Simulation summary

r2SCAN predicts that Sc2GaSbSeTe5 (Pm, no. 6) (remark: doubtful: it includes the strain energy of another functional's geometry) has an E_mix (ref. GaSb3SeTe5 and GaSc3SeTe5, both Pm) of -7.539 meV/atom.